{"compound": "amorphous SiO2 with 4.1 OH per nm²", "system": "etch step (*O)SiCl3 + HCl(g) + H2O(g) → *OH + H2O(g) + SiCl4(g) (HCl breaking the last Si-O back bond, with H2O as the proton's relay; once the site has reacted with 2 HCl), at the Si that starts bonded to O at 1.61, Cl at 2.01, Cl at 2.03 and Cl at 2.04 Å, whose 1.61 Å bond breaks, 1.45 nm² cell", "method": "HSE06-D3(BJ)//r2SCAN+rVV10", "remark": "r2SCAN+rVV10 missed its lab check on barriers; a proton is already shared or passed in the adsorbed state; one patch of a glass that a learned potential made; one site of one small amorphous model; the surface is metastable, as it has a lower form", "activation energy E_a with respect to the adsorbed reactant state [eV]": 1.31, "effective activation energy E_a,eff (largest rise from any state to any subsequent state, desorption included) [eV]": 1.38}
{"compound": "H-terminated Si(001)-(2×1)", "system": "reaction Si3H8(g) + H* → SiH3* + Si2H6(g) (exchange with a surface group; the molecule's Si atom gives one of its own H atoms to the leaving group, and takes the surface's) at a surface Si atom, periodic surface cell, 2.36 nm²", "method": "r2SCAN+rVV10", "remark": "not checked against measurements", "energy barrier measured from the adsorbed state [eV]": 1.87, "ΔE_TS with reactants at infinite separation as reference [eV]": 1.44, "reverse activation barrier measured from the adsorbed final state [eV]": 1.94, "E_a,overall incl. desorption (largest energy increase from any state to a later one) [eV]": 1.87}
{"compound": "2×1-reconstructed clean Ge(001)", "system": "reaction SiH2Cl2(g) → SiHCl2* + H* (dissociative adsorption) at the two atoms of one dimer (bare Ge and bare Ge), periodic surface cell, 2.56 nm²", "method": "RPBE//r2SCAN+rVV10", "remark": "r2SCAN+rVV10 missed its lab check on barriers", "energy barrier measured from the adsorbed state [eV]": 0.58, "ΔE_TS with reactants at infinite separation as reference [eV]": 0.73, "backward reaction barrier [eV]": 1.55, "energetic span δE, max(E_j − E_i) with state j after state i [eV]": 0.73}
{"compound": "amorphous Al2O3 surface with 7.2 OH groups per nm² after bis(ethylcyclopentadienyl)ruthenium reacts with O-H* to form O-Ru(EtCp)* and release ethylcyclopentadiene", "system": "reaction Ru(EtCp)* + H2 → RuH(EtCp)* + H* (with that H on an atom that held the fragment), simulation cell cross-section 1.11 nm²", "method": "rev-vdW-DF2//r2SCAN+rVV10", "remark": "not checked against measurements; one patch of a glass that a learned potential made; the adsorbed molecule has a nearly broken bond; the slab has a lower form", "reaction barrier from the adsorbed state [eV]": 0.76}
{"compound": "β-Si3N4(0001) with 6.0 NH2 and 6.0 NH per nm²", "system": "reaction N-SiCl3* + H → N-SiCl2* + HCl (ligand's removal by a hydrogen atom; following N-H* + SiCl4 → N-SiCl3* + HCl; the grafted Si is bonded to one NH of the surface), 1.50 nm² cell", "method": "ωB97M-V//r2SCAN+rVV10", "remark": "not checked against measurements; a lower path may exist", "energy barrier measured from the adsorbed state [eV]": 0.84, "ΔE_TS with reactants at infinite separation as reference [eV]": 0.88, "reverse activation barrier measured from the adsorbed final state [eV]": 0.65, "E_a,overall incl. desorption (largest energy increase from any state to a later one) [eV]": 0.88}
{"compound": "otherwise clean Si(001)-(2×1) with rebonded SB step edges", "system": "reaction Cl* + H* → HCl(g) (recombinative desorption) at two neighbouring rebonded atoms at a step's foot (Si-Cl and Ge-H), periodic surface cell, 4.73 nm²", "method": "rev-vdW-DF2//r2SCAN+rVV10", "remark": "r2SCAN+rVV10 missed its lab check on barriers; a structure isn't fully relaxed; no saddle was found; the steps were kept buckled, though a level form with spins is lower in some methods", "forward activation energy [eV]": 2.27}
{"compound": "aminated (001) monoclinic HfO2 covered by 3.8 bridging NH2 and 3.8 bridging OH per square nanometre", "system": "etch step *Hf + *NH2 + HF(g) → *Hf-F + NH3(g) (HF turning NH2 into NH3), 1.06 nm^2 surface supercell", "method": "r2SCAN+rVV10", "remark": "not checked against measurements; no saddle was found; the barrier from the intact adsorbed state is unknown; the surface is metastable, as it has a lower form", "activation energy from the initial state [eV]": 0.00}
{"compound": "otherwise H-covered 4H-SiC(000-1) with bilayer steps", "system": "reaction C2H5* → H* + C2H4(g) (β-hydride elimination; the group's β H atom goes to the Si atom that bore the alkyl) at two neighbouring atoms of a step's edge (Si-C2H5 and Si-H), 2.62 nm² cell", "method": "r2SCAN+rVV10", "remark": "not checked against measurements", "forward activation energy [eV]": 3.33, "reverse activation barrier measured from the adsorbed final state [eV]": 2.25}
{"compound": "bare Mo(110) slab", "system": "reaction MoOF4 → MoOF3* + F* at a full inhibitor layer of aniline (bound by aniline → C6H6N* + ½ H2; 2.6 per nm²), simulation cell cross-section 1.54 nm²", "method": "r2SCAN+rVV10", "remark": "not checked against measurements; the adsorbed precursor is ionized, so this holds only at about one per cell; the inhibitors move aside, over an unknown barrier; the top may be a constrained point on the way into the layer", "reaction barrier from the adsorbed state [eV]": 1.21}
{"compound": "bare W(110) slab", "system": "reaction Ru(EtCp)(dmpd) → Ru(dmpd)* + EtCp* (Ru(EtCp)(dmpd) = (2,4-dimethylpentadienyl)(ethylcyclopentadienyl)ruthenium), simulation cell cross-section 1.13 nm²", "method": "r2SCAN+rVV10", "remark": "this method missed its lab check on barriers; a higher saddle may lie on the way; crowded by its periodic images; the adsorbed molecule has a nearly broken bond; the saddle may be that of another motion", "reaction barrier from the adsorbed state [eV]": 1.13}